Computed values

With transition-state theory on ωB97M(2)//PBE0-D3(BJ), we obtain for the gas-phase reaction SiF3(NEt2) → SiHF3 + EtN=CHMe (remark: not checked against measurements) a log10 of the high-pressure-limit rate constant in s⁻¹ at 200 °C of -20.4, a log10 of the high-pressure-limit rate constant in s⁻¹ at 300 °C of -14.6 and a log10 of the high-pressure-limit rate constant in s⁻¹ at 400 °C of -10.5. Calculations on the gas-phase reaction Ti(iPr)Cl3 → TiHCl3 + propene with transition-state theory on ωB97M-V//PBE0-D3(BJ) (remark: not checked against measurements; the saddle lies below the separated products) yield a log10 of the high-pressure-limit rate constant in s⁻¹ at 200 °C of -2.4, a log10 of the high-pressure-limit rate constant in s⁻¹ at 300 °C of 0.3 and a log10 of the high-pressure-limit rate constant in s⁻¹ at 400 °C of 2.2. Calculations on the gas-phase reaction TaCl4(NHMe) → TaHCl4 + HN=CH2 with transition-state theory on ωB97M(2)//PBE0-D3(BJ) (remark: not checked against measurements; the saddle lies below the separated products) yield a log10 of the high-pressure-limit rate constant in s⁻¹ at 200 °C of -7.9, a log10 of the high-pressure-limit rate constant in s⁻¹ at 300 °C of -4.3 and a log10 of the high-pressure-limit rate constant in s⁻¹ at 400 °C of -1.8. With transition-state theory on r2SCAN-D4//PBE0-D3(BJ), we obtain for the gas-phase reaction Ca(NMe2)2 → CaH(NMe2) + MeN=CH2 (remark: not checked against measurements; the saddle lies below the separated products) a log10 of the high-pressure-limit rate constant in s⁻¹ at 200 °C of 0.2, a log10 of the high-pressure-limit rate constant in s⁻¹ at 300 °C of 3.6 and a log10 of the high-pressure-limit rate constant in s⁻¹ at 400 °C of 5.9. With transition-state theory on ωB97M(2)//PBE0-D3(BJ), we obtain for the gas-phase reaction TaHF4 → TaF3 + HF (remark: not checked against measurements; the saddle lies below the separated products) a log10 of the high-pressure-limit rate constant in s⁻¹ at 200 °C of -16.2, a log10 of the high-pressure-limit rate constant in s⁻¹ at 300 °C of -11.0 and a log10 of the high-pressure-limit rate constant in s⁻¹ at 400 °C of -7.3. With transition-state theory on r2SCAN-D4//PBE0-D3(BJ), we obtain for the gas-phase reaction GeMe3(vinyl) → GeHMe3 + C2H2 (remark: not checked against measurements) a log10 of the high-pressure-limit rate constant in s⁻¹ at 200 °C of -23.7, a log10 of the high-pressure-limit rate constant in s⁻¹ at 300 °C of -17.2 and a log10 of the high-pressure-limit rate constant in s⁻¹ at 400 °C of -12.6. With transition-state theory on PBE0-D3(BJ), we obtain for the gas-phase reaction W(OEt)5 → WH(OEt)4 + MeCHO (remark: not checked against measurements; the saddle lies below the separated products) a log10 of the high-pressure-limit rate constant in s⁻¹ at 200 °C of -5.7, a log10 of the high-pressure-limit rate constant in s⁻¹ at 300 °C of -2.4 and a log10 of the high-pressure-limit rate constant in s⁻¹ at 400 °C of -0.1. With transition-state theory on ωB97M(2)//PBE0-D3(BJ), we obtain for the gas-phase reaction SiMe3(NMe2) → SiHMe3 + MeN=CH2 (remark: not checked against measurements) a log10 of the high-pressure-limit rate constant in s⁻¹ at 200 °C of -25.4, a log10 of the high-pressure-limit rate constant in s⁻¹ at 300 °C of -18.7 and a log10 of the high-pressure-limit rate constant in s⁻¹ at 400 °C of -13.9. With transition-state theory on ωB97M(2)//PBE0-D3(BJ), we obtain for the gas-phase reaction TeHEt → TeH2 + C2H4 (remark: not checked against measurements) a log10 of the high-pressure-limit rate constant in s⁻¹ at 200 °C of -10.8, a log10 of the high-pressure-limit rate constant in s⁻¹ at 300 °C of -6.4 and a log10 of the high-pressure-limit rate constant in s⁻¹ at 400 °C of -3.3. With transition-state theory on r2SCAN-D4//PBE0-D3(BJ), we obtain for the gas-phase reaction Sc(OiPr)3 → ScH(OiPr)2 + Me2CO (remark: not checked against measurements; the saddle lies below the separated products; a lower saddle may have been missed) a log10 of the high-pressure-limit rate constant in s⁻¹ at 200 °C of -6.6, a log10 of the high-pressure-limit rate constant in s⁻¹ at 300 °C of -2.1 and a log10 of the high-pressure-limit rate constant in s⁻¹ at 400 °C of 1.1. With transition-state theory on CCSD(T)//PBE0-D3(BJ), we obtain for the gas-phase reaction HfCl3(NEtMe) → HfHCl3 + MeN=CHMe (remark: not checked against measurements; the saddle lies below the separated products) a log10 of the high-pressure-limit rate constant in s⁻¹ at 200 °C of -7.1, a log10 of the high-pressure-limit rate constant in s⁻¹ at 300 °C of -3.6 and a log10 of the high-pressure-limit rate constant in s⁻¹ at 400 °C of -1.1. Calculations on the gas-phase reaction Zr(NHtBu)4 → Zr(NH2)(NHtBu)3 + Me2C=CH2 with transition-state theory on r2SCAN-D4//PBE0-D3(BJ) (remark: not checked against measurements) yield a log10 of the high-pressure-limit rate constant in s⁻¹ at 200 °C of -15.8, a log10 of the high-pressure-limit rate constant in s⁻¹ at 300 °C of -10.7 and a log10 of the high-pressure-limit rate constant in s⁻¹ at 400 °C of -7.1. With transition-state theory on CCSD(T)//PBE0-D3(BJ), we obtain for the gas-phase reaction GaH2(NEtMe) → GaH2(NHMe) + C2H4 (remark: not checked against measurements) a log10 of the high-pressure-limit rate constant in s⁻¹ at 200 °C of -20.3, a log10 of the high-pressure-limit rate constant in s⁻¹ at 300 °C of -14.4 and a log10 of the high-pressure-limit rate constant in s⁻¹ at 400 °C of -10.3. With transition-state theory on PBE0-D3(BJ), we obtain for the gas-phase reaction GeH3Me → GeH2 + CH4 (remark: not checked against measurements) a log10 of the high-pressure-limit rate constant in s⁻¹ at 200 °C of -13.1, a log10 of the high-pressure-limit rate constant in s⁻¹ at 300 °C of -8.4 and a log10 of the high-pressure-limit rate constant in s⁻¹ at 400 °C of -5.0. With transition-state theory on PBE0-D3(BJ), we obtain for the gas-phase reaction Al(OiPr)3 → Al(OH)(OiPr)2 + propene (remark: not checked against measurements) a log10 of the high-pressure-limit rate constant in s⁻¹ at 200 °C of -13.9, a log10 of the high-pressure-limit rate constant in s⁻¹ at 300 °C of -9.0 and a log10 of the high-pressure-limit rate constant in s⁻¹ at 400 °C of -5.4. Calculations on the gas-phase reaction SiF3(OiPr) → SiHF3 + Me2CO with transition-state theory on ωB97M-V//PBE0-D3(BJ) (remark: not checked against measurements) yield a log10 of the high-pressure-limit rate constant in s⁻¹ at 200 °C of -18.8, a log10 of the high-pressure-limit rate constant in s⁻¹ at 300 °C of -13.2 and a log10 of the high-pressure-limit rate constant in s⁻¹ at 400 °C of -9.3. Calculations on the gas-phase reaction Zr(NMe2)3(OiPr) → Zr(NMe2)3(OH) + propene with transition-state theory on CCSD(T)//PBE0-D3(BJ) (remark: not checked against measurements) yield a log10 of the high-pressure-limit rate constant in s⁻¹ at 200 °C of -17.3, a log10 of the high-pressure-limit rate constant in s⁻¹ at 300 °C of -11.9 and a log10 of the high-pressure-limit rate constant in s⁻¹ at 400 °C of -8.1. Calculations on the gas-phase reaction SiMe3(iBu) → SiHMe3 + Me2C=CH2 with transition-state theory on ωB97M-V//PBE0-D3(BJ) (remark: not checked against measurements) yield a log10 of the high-pressure-limit rate constant in s⁻¹ at 200 °C of -24.6, a log10 of the high-pressure-limit rate constant in s⁻¹ at 300 °C of -18.1 and a log10 of the high-pressure-limit rate constant in s⁻¹ at 400 °C of -13.4. Calculations on the gas-phase reaction SbH2(SH) → SbH + H2S with transition-state theory on ωB97M-V//PBE0-D3(BJ) (remark: not checked against measurements; the products need a change of spin) yield a log10 of the high-pressure-limit rate constant in s⁻¹ at 200 °C of -5.4, a log10 of the high-pressure-limit rate constant in s⁻¹ at 300 °C of -2.1 and a log10 of the high-pressure-limit rate constant in s⁻¹ at 400 °C of 0.2. With transition-state theory on ωB97M-V, we obtain for the gas-phase reaction BMe2(nPr) → BHMe2 + propene (remark: not checked against measurements) a log10 of the high-pressure-limit rate constant in s⁻¹ at 200 °C of -2.8, a log10 of the high-pressure-limit rate constant in s⁻¹ at 300 °C of -0.1 and a log10 of the high-pressure-limit rate constant in s⁻¹ at 400 °C of 1.8. Calculations on the gas-phase reaction Ti(NEtMe)4 → TiH(NEtMe)3 + MeN=CHMe with transition-state theory on r2SCAN-D4//PBE0-D3(BJ) (remark: not checked against measurements) yield a log10 of the high-pressure-limit rate constant in s⁻¹ at 200 °C of -8.2, a log10 of the high-pressure-limit rate constant in s⁻¹ at 300 °C of -4.5 and a log10 of the high-pressure-limit rate constant in s⁻¹ at 400 °C of -2.0. Calculations on the gas-phase reaction Ti(tBu)(OMe)3 → TiH(OMe)3 + Me2C=CH2 with transition-state theory on PBE0-D3(BJ) (remark: not checked against measurements) yield a log10 of the high-pressure-limit rate constant in s⁻¹ at 200 °C of -4.2, a log10 of the high-pressure-limit rate constant in s⁻¹ at 300 °C of -1.1 and a log10 of the high-pressure-limit rate constant in s⁻¹ at 400 °C of 1.1. Calculations on the gas-phase reaction TeH(OEt) → Te + EtOH with transition-state theory on r2SCAN-D4//PBE0-D3(BJ) (remark: not checked against measurements; the products need a change of spin) yield a log10 of the high-pressure-limit rate constant in s⁻¹ at 200 °C of -3.4, a log10 of the high-pressure-limit rate constant in s⁻¹ at 300 °C of -0.5 and a log10 of the high-pressure-limit rate constant in s⁻¹ at 400 °C of 1.5. Calculations on the gas-phase reaction GeCl3(O2CH) → GeHCl3 + CO2 with transition-state theory on ωB97M-V//PBE0-D3(BJ) (remark: not checked against measurements) yield a log10 of the high-pressure-limit rate constant in s⁻¹ at 200 °C of -10.1, a log10 of the high-pressure-limit rate constant in s⁻¹ at 300 °C of -6.0 and a log10 of the high-pressure-limit rate constant in s⁻¹ at 400 °C of -3.2.